Q: What does LDA give for Sr2Pd2Ag (space group Immm)?
A: The 58.4 nm reflectivity calculated with time-dependent DFT is 4.6 %, the 30.4 nm reflectivity calculated with time-dependent DFT is 1.12 %, the TDDFT absorption depth at 58.4 nm is 10.6 nm and the TDDFT absorption depth at 30.4 nm is 15.6 nm.

Q: What does r²SCAN give for NbAl3B8 (space group P6/mmm)?
A: The 58.4 nm reflectivity calculated with time-dependent DFT is 34.6 %, the 30.4 nm reflectivity calculated with time-dependent DFT is 0.72 %, the TDDFT absorption depth at 58.4 nm is 9.8 nm and the TDDFT absorption depth at 30.4 nm is 28.9 nm.

Task: estimate the r²SCAN result for Os2PtBe (space group P4mm).
Answer: 58.4 nm reflectivity calculated with time-dependent DFT 31.6 %, 30.4 nm reflectivity calculated with time-dependent DFT 1.7 %, TDDFT absorption depth at 58.4 nm 4.4 nm and TDDFT absorption depth at 30.4 nm 17.2 nm

Task: estimate the LDA result for RbBa3S4 (space group Pm-3m).
Answer: 58.4 nm reflectivity calculated with time-dependent DFT 10.4 %, 30.4 nm reflectivity calculated with time-dependent DFT 0.37 %, TDDFT absorption depth at 58.4 nm 8.0 nm, TDDFT absorption depth at 30.4 nm 79.5 nm and attenuation length at λ = 30.4 nm normalized to its value at λ = 58.4 nm 10.0